We ran rev-vdW-DF2 on hexagonal CuIn2S4 [P6_3mc, no. 186] and found that its formation energy per atom is -0.47 eV atom⁻¹. When hexagonal In3AlB8 [P6/mmm, no. 191] is calculated with DFT (PBEsol) (remark: without LO-TO splitting), the highest-frequency Γ mode without LO–TO splitting is 789 cm^-1. We ran hybrid DFT (HSE06) on HfZrPd6 [P4/mmm] (remark: doubtful: the average over energy may be far from the value at the Fermi level itself, and can even change the other way) and found that its density of states within about 0.4 eV of the Fermi energy is 0.413 states/eV per atom. We ran hybrid DFT (HSE06) on tetragonal Ga2In3N5 [I4/mmm, no. 139] and found that its average volume per atom is 11.4 A^3/atom.